- orthorhombic HfZrTi2O8 in C222, -2% (100) biaxial strain: GLLB-SC (remark: doubtful) conduction-band effective mass 1.01 m₀
- monoclinic PtCoNi2Si4 in Pm: MACE-MPA-0 (machine-learned potential) volume per atom 12.8 Å³/atom
- tetragonal SnSi2 in I4/mmm: PBE electronic density of states near the Fermi level (within about 0.2 eV) 0.456 states/eV per atom
- rhombohedral Cd2BiCl in R3m: LDA volume per atom 32.0 Å³/atom
- Rb2SnI6 in Fm-3m, -1.2% biaxial strain in the (001) plane: HSE06 computed bandgap energy 0.82 eV
- orthorhombic Ta2O5 in Pmmn, +1.5% (100) biaxial strain: PET-OMat-S+D3(BJ) (machine-learned potential) (remark: doubtful) E_strain 7.033 meV atom⁻¹, average in-plane stress (tensile positive) 4.944 GPa
- orthorhombic Co2Si, ferromagnetic order: r2SCAN+rVV10 magnetization M 0.52 Bohr magnetons per atom
- Ni: PBEsol density 9.396 g cm⁻³, nearest-neighbor distance averaged over all atoms 2.448 Å, lattice parameter a 3.462 Å, d_min(Ni–any atom) 2.448 Å [experiment: density = 8.9 g/cm³ (cubic, 293 K), a = 3.52 Å (cubic, 300 K)]